First-principles data

We ran PBEsol on the step along [1-10] on the (110) surface of Ir (space group Fm-3m) (unreconstructed, one layer high, from the vicinal (7 7 -1) surface with terraces 13.4 Å wide) (remark: rough, as it depends on the slab's thickness; such dipoles came out smaller than the few measured ones) and found that its dipole moment per step-edge period μ_step (positive for a work function decrease) is -0.055 D. When the close-packed steps, alternately of type A and type B, between (0001) terraces of cobalt (Co) (space group P6_3/mmc, hexagonal) (unreconstructed, one layer high, from the vicinal (0 1 -1 10) surface with terraces 10.6 Å wide, mean of two alternating steps) is calculated with r2SCAN+rVV10 on rescaled PBEsol geometries (remark: such dipoles came out smaller than the few measured ones), the dipole moment per step-edge period μ_step (positive for a work function decrease) is 0.216 D.